First-principles data

We ran DFT (r2SCAN) on the 36 Zn atoms in amorphous In-Ga-Zn-O (In:Ga:Zn = 1:1:2) (sample 7, generated by quenching, no defect introduced) (remark: not checked against measurements; a learned potential made the glass) and found that its std dev of initial-state ΔBE(Zn 1s) over atomic sites is 0.25 eV, its most negative deviation of the initial-state zinc 1s binding energy from its mean is -0.47 eV and its maximum initial-state Zn 1s CLS (site BE minus the atoms' mean BE) is 0.69 eV.
We ran r²SCAN+rVV10 on an individual C atom on a defect-free, free-standing trigonal prismatic (1H) WS2 monolayer (remark: r2SCAN+rVV10 missed the one such barrier measured; the top is a crossing of two spin states, not a saddle; a lower state that displaces an atom of the sheet isn't counted) and found that its energy barrier for crossing the sheet from the most stable site is 1.82 eV.
When the band of the skeletal bend at C bonded to Co, O and three Rh (mixed with the antisymmetric Co-C stretch of CH bonded to two C and Co; antisymmetric Rh-C stretch of C bonded to Co, O and three Rh; one mode per cell) at the reacting site after the step CoCp(CO)2 → Co(C5H5)(CO)* + CO* on bare Rh(111) (1.0 nm² cell) is calculated with r²SCAN+rVV10 (remark: the product may have lower forms), the assigned motion's contribution to the vibrational band is 25 %.
When Ti on Ga's site in zinc-blende GaP in F-43m (net spin 0 μB at charge +1 and 1 μB at charge 0) is calculated with hybrid DFT (HSE06) (remark: such values missed their lab check), the PL FWHM (0 K, electron capture, initial charge +1) is 0.17 eV and the free-to-bound emission linewidth at 0 K (hole capture in charge state 0) is 0.16 eV.
We ran rev-vdW-DF2 on H2 on the Si-terminated PtSi(011) surface (axes b < a < c) with a precoverage of 6.3 Cl per nm² (surface cell area 1.58 nm²) and found that its d_H–H of the adsorbed species is 0.75 Å.
We ran BEEF-vdW on rev-vdW-DF2 geometries on an ordered monolayer of the carboxylic acid C7H6O2 (R-COOH → RCOO* + ½ H2, R = phenyl) on bare WC(0001), ending in W (coverage 3.42 molecules nm⁻², 1 per surface cell) (remark: this kind of calculation missed its lab check; such changes were mostly too negative) and found that its work function difference (coated minus uncoated) is -1.57 eV.
When an O atom (bonded to 1 Ga and 2 Zn; 2.50 Å from the defect) at an O vacancy (charge 0; the missing O was bonded to 2 Ga and 1 Zn; nearest metals Ga at 1.2 Å, Ga at 1.6 Å, Zn at 2.1 Å, Zn at 2.8 Å and Ga at 3.2 Å) in amorphous gallium-zinc oxide (1:1 Ga:Zn) is calculated with DFT (r2SCAN) (remark: not checked against measurements; a learned potential made the glass; with the core hole its sign may differ), the initial-state ΔBE(O 1s) vs. the O mean in the defect-free film is -0.53 eV and the initial-state O 1s core-level binding energy shift relative to the same atom in the defect-free structure is -0.20 eV.
We ran r²SCAN+rVV10 on the reaction GeH3SiH3(g) + H* → GeH3* + SiH4(g) (exchange with a surface group; the molecule's Ge atom gives one of its own H atoms to the leaving group, and takes the surface's) at a surface Si atom on (111)-oriented Si surface capped with H atoms (1.15 nm² supercell) and found that its equilibrium length of the product's newly created Ge-Si bond is 2.38 Å and its equilibrium length of the product's newly created Ge-H bond is 1.53 Å.
We ran HSE06-D3//r²SCAN+rVV10 on ZrCl4 on GaN(10-10) where each outermost Ga holds one NH2 and each outermost N holds one H (molecular adsorption, coverage 1.01 nm⁻²) (remark: not checked against measurements) and found that its ΔE_ads (negative means binding) is -2.58 eV.
When polar orthorhombic (Pca21) Hf0.5Zr0.5O2 with uncompensated vacancies on 1.56% of the O sites ((001) film at +2% biaxial strain, one quasi-random Hf16Zr16O63 cell, uniform polarization reversal with oxygen crossing the cation planes, through Pbcm) is calculated with HSE06 on r²SCAN+rVV10 geometries (remark: not checked against measurements), the ferroelectric switching barrier is 179.6 meV per formula unit.
We ran PBEsol on r²SCAN+rVV10 geometries on a Pca2_1 Hf0.5Zr0.5O2 (111) slab in vacuum (6 cation layers) (P ∥ c, Hf/Zr layer-ordered, 1×2 supercell, passivated by 2 OH⁻ on the +P face and 2 H⁺ on the −P face, 2 La_Hf + 1 V_O per 91 Å², dopants in the top cation layer of the −P face) (remark: not checked against measurements; includes a lasting rearrangement of the host) and found that its La solution energy with hexagonal La2O3 as reactant and monoclinic HfO2 as product is -1.029 eV per La.
When an yttrium adatom on zinc (0001) is calculated with transition-state theory on RPBE with r²SCAN+rVV10's prefactor (remark: the same calculation in r2SCAN+rVV10 missed its lab check on barriers), the adatom hop rate per path along the easy diffusion direction at 25 °C is 240 s⁻¹, the adatom hop rate per path along the easy diffusion direction at 100 °C is 28000 s⁻¹, the adatom hop rate per path along the easy diffusion direction at 250 °C is 6.1e+06 s⁻¹ and the adatom hop rate per path along the easy diffusion direction at 400 °C is 1.2e+08 s⁻¹.
When a vacancy of Zn next to a vacancy of Zn in zinc-blende ZnSe in F-43m (in its lowest form at each charge) is calculated with hybrid DFT (HSE06) (remark: the pair may not be bound; not checked against measurements), the relaxation volume at charge -3, Fermi level at the top of the valence band is -18.1 Å^3, the relaxation volume (charge state -3, electron reservoir at the CBM) is -52.8 Å^3, the lower bound over defect orientations of the formation energy change per unit tensile biaxial strain in the (001) plane, charge -3, Fermi level at VBM is 54 meV/%, the (dE_f/dε_∥)_max over orientations, (001) biaxial strain, tension positive, q = -3, EF = E_VBM is 71 meV/%, the minimum ∂E_form/∂ε over orientations, uniaxial tension along [110] with lateral relaxation, charge state -3, Fermi level at Ev is 18 meV/% and the upper limit over orientations of the formation energy vs. tensile strain slope, uniaxial stress along [110], charge -3, Fermi energy at the valence band edge is 53 meV/%.
We ran HSE06 on r²SCAN geometries on an O atom (bonded to 2 In and 1 Ga; 2.59 Å from the defect) at an O vacancy holding one H (charge -1; as H on metal; the missing O was bonded to 2 In and 1 Ga; nearest metals Ga at 1.5 Å, In at 1.8 Å, In at 2.3 Å, Ga at 3.0 Å and Ga at 3.3 Å) in amorphous indium-gallium oxide (1:1 In:Ga) (remark: such values missed their lab check; a learned potential made the glass; it may ionize in a larger cell; metals trap two of the electrons, and in HSE06 such forms are almost never as stable as charge +1) and found that its ¹⁷O C_Q is 5.76 MHz.
We ran rev-vdW-DF2 on Si3H8 adsorbed on Si-terminated CoSi2(111) precovered with 3.4 (EtCp) per nm² (surface cell area 1.49 nm²) (remark: this method missed its lab check on clean surfaces; the layer has a lower arrangement that the search missed; the clean surface's cell may differ in width) and found that its change in adsorbate binding energy from the clean surface (positive = weakened, negative = strengthened) is 0.07 eV.
When the aqueous Zr(OH)3-OZr(OH)3 + H3PO4 reaction (Zr–O cleavage, ZrO2 cluster model) (4 additional explicit waters, etchant concentration 1 mol/L, via initial coordination of the entering group to the metal) is calculated with ωB97M-V/C-PCM//B3LYP-D4 (remark: this method missed its lab check; the change with temperature is unreliable; a lower path may exist; the metal has fewer neighbors than in many solids, so may react far more easily than its film; the metal may hold too few waters; ωB97M-V's barriers on metals are below measured ones; forms with a further bridge, which can be much lower, were left out), the log10(k_Eyring/s⁻¹) per bond at 80 °C with 1 mol/L etchant is 0.1 and the log10(k_Eyring/s⁻¹) per bond at 160 °C with 1 mol/L etchant is 2.4.